YAgS2 (P-42_1m) was studied in PBEsol, where its incompressibility equals 71 GPa. MoNiGe (Pnma) was studied in PET-OMat-S (machine-learned potential), where its incompressibility equals 205 GPa. Y2Fe3Si (P6_3/mmc) was studied in r2SCAN (remark: doubtful), where its incompressibility equals 95 GPa. Within PBEsol, Cu5Ge (Cmmm) is found to have an incompressibility of 156 GPa. Within MACE-MPA-0 (machine-learned potential), Ca2MgO3 (P-3m1) is found to have an incompressibility of 115 GPa. Within HSE06, SrMg5 (P6/mmm) is found to have an incompressibility of 30 GPa. Within rVV10, Ti2STe3 (Pm) is found to have an incompressibility of 31 GPa. Within PBEsol, AcLaTl2Te4 (P2/m) is found to have an incompressibility of 32 GPa.